We ran r2SCAN on InMo<sub>4</sub>S<sub>8</sub> [No. 216] and found that its mean Bader charge on indium atoms is 1.34 e, its mean Bader charge on molybdenum atoms is 1.29 e and its mean Bader charge on sulfur atoms is -0.81 e. When Ca<sub>3</sub>SeS<sub>2</sub> [No. 71] is calculated with r2SCAN, the bulk-to-shear modulus ratio is 1.43, the speed of sound (longitudinal) is 6.08 km/s, the shear wave velocity is 3.66 km/s, the mean sound speed is 4.05 km/s, the Debye temperature (Θ<sub>D</sub>) is 417 K and the lower limit of lattice thermal conductivity is 0.89 W/m·K. When SrLaAgTeS2 [Cmcm] is calculated with r2SCAN+rVV10, the first-order pressure coefficient of the electronic gap is 31.1 meV/GPa, the computed V(dE_g/dV) is -1.15 eV, the computed volume deformation potential of the minimum direct band gap is -1.18 eV and the bulk modulus (K) is 36.9 GPa. When NaCaSmBr<sub>6</sub> [No. 163] is calculated with r2SCAN+rVV10, the m<sub>e</sub>* in the ab plane is 1.2 m0 and the electron effective mass along the c axis is 5.2 m0.